Simulation summary

## thermal ALD of Mo on Mo(110) from MoOF4, then H2, doses: 10 Pa for 2 s then 100 Pa for 10 s, with 5 s purges
a mean-field microkinetic model on optB88-vdW//rev-vdW-DF2 (worse than guessing on published processes) results
remark: this model missed its lab check; saturation is unsure, as dense layers rebuild the surface; no growth of Mo; that may be false, as this functional puts deposition too far uphill
net Mo growth per cycle (100 °C): 0.00 atoms/nm²
net Mo growth per cycle (200 °C): 0.00 atoms/nm²